{"formula": "GdAu2Si2", "sg": "P4/nmm", "xc": "PBEsol", "density of states N(E) averaged over approximately EF ± 0.2 eV [states/eV per atom]": 0.371, "spin polarization around the Fermi energy [%]": -20.83, "largest local magnetic moment (spin contribution) [μB]": 6.931}
{"formula": "BaSrTi2O6", "sg": "P4mm", "case": "+1.6% biaxial strain in the (001) plane, other dimensions held", "xc": "PBEsol", "average nearest-neighbour interatomic distance [angstrom]": 2.097, "min. Ti–1NN distance [angstrom]": 1.841, "longest Ti–X distance (X = first-shell neighbor) [angstrom]": 2.153}
{"formula": "ordered InSb₀.₂As₀.₈", "sg": "I4/mmm", "case": "at 1 GPa", "xc": "r2SCAN", "relative volume variation [%]": -1.442}
{"formula": "ordered In₀.₄Ga₀.₆As", "sg": "Imm2", "case": "+2% biaxial strain in the (001) plane", "xc": "HSE06", "calculated electronic band gap [eV]": 0.6, "measured": "In0.4Ga0.6As (alloy, F-43m): band gap = 0.9 eV (polycrystal, direct, n-type, extrapolated to 0 K, optical absorption)"}
{"formula": "CaSnN₂", "sg": "P4/nmm", "xc": "HSE06+BSE", "median optical transition energy [eV]": 5.480}
{"formula": "CrVMoN₃", "sg": "P3m1", "case": "on the lattice of CrVZrN3", "xc": "WC", "remark": "doubtful", "density of states N(E) averaged over approximately EF ± 0.2 eV [states/eV per atom]": 0.648, "spin polarization around the Fermi energy [%]": -37.35, "largest local magnetic moment (spin contribution) [μB]": 2.010}
{"formula": "MgSb₄", "sg": "P2₁/c", "xc": "PET-MAD-S 1.6 (machine-learned potential)", "mean atomic volume [A^3/atom]": 31}
{"formula": "Ca₂AlSbO₆", "sg": "Fm3̄m", "xc": "PBEsol", "remark": "doubtful", "mh* (harmonic average over directions) [m0]": 0.917}
{"formula": "CdPbTeO₆", "sg": "P312", "xc": "PBEsol", "ΔHf [eV per atom]": -1.0}
{"formula": "RuRhNiAg", "sg": "Cmm2", "xc": "r2SCAN", "remark": "doubtful: it includes the strain energy of another functional's geometry", "ΔHf [eV per atom]": 0.4}
{"formula": "Ag2MnTeO6", "sg": "R3", "xc": "PBEsol+DMFT", "max. long-lived d moment (PM state) [μB]": 2.974, "largest instantaneous d-electron local moment [μB]": 3.162}
{"formula": "Co₂Ir₄GaAl", "sg": "P4/mmm", "xc": "HSE06", "mean atomic volume [A^3/atom]": 13}
{"formula": "CaV₂Se₄", "sg": "Pnma", "xc": "r2SCAN", "mean atomic volume [A^3/atom]": 21}
{"formula": "Ta₂FeCo₂", "sg": "Immm", "xc": "r2SCAN", "calculated electronic band gap [eV]": 0.0}
{"formula": "YVNi₄", "sg": "F4̄3m", "xc": "r2SCAN", "remark": "not the ground state", "density of states N(E) averaged over approximately EF ± 0.2 eV [states/eV per atom]": 0.962, "spin polarization around the Fermi energy [%]": 24.07, "largest local magnetic moment (spin contribution) [μB]": 2.371}
{"formula": "Zr₂MnPt₉", "sg": "P4/mmm", "xc": "SevenNet-l3i5 (machine-learned potential)", "bulk modulus K [GPa]": 212}